Simulation summary

Mo₃SnS₈ [P6̄m2]; LDA; density of states within about 0.4 eV of the Fermi level 0.095 states/eV per atom